Simulation summary

Sn2Pb2SSe2Te (Pmm2) / TASK / calculated VBM–CBM gap: 0.4 eV
LaInAlGe2 (P3m1) / PBEsol / mean density of states in a window of roughly ±0.2 eV centred on E_F: 0.385 states/eV per atom